According to RPBE//rev-vdW-DF2, the reaction IrCp(CO)2* → Ir(cyclo[CCHCHCHCH])(CO)2* + H* on Ir(100) (remark: an adsorbate's ring lies on the surface, and has nearly left its metal; it probably has a faster way to split) has a barrier height from the adsorbed reactant to the transition state of 0.70 eV.

At the r²SCAN+rVV10//rev-vdW-DF2 level, AlClF2(ads) → AlF2(ads) + Cl(ads) on RuAl(110) with mixed Al/Ru termination (remark: the same calculation in rev-vdW-DF2 missed its lab check; the slab's lower magnetic state isn't used) shows a barrier height from the adsorbed reactant to the transition state of 0.12 eV and a transition-state energy referenced to the vapor-phase reactant of -2.15 eV.